a-InGaZnO4 (cooling rate 3 K/ps), O atom (bonded to 3 In and 1 Zn; 3.39 Å from the defect) at an O vacancy holding two H (charge 0; as two H on metals; the missing O was bonded to 1 In, 1 Ga and 2 Zn; nearest metals Ga at 1.9 Å, Zn at 2.2 Å, In at 2.4 Å, Zn at 2.5 Å and Ga at 3.5 Å) / r²SCAN (remark: such values missed their lab check; a learned potential made the glass) / quadrupole coupling C_Q of ¹⁷O: 2.36 MHz / field-gradient asymmetry η: 0.84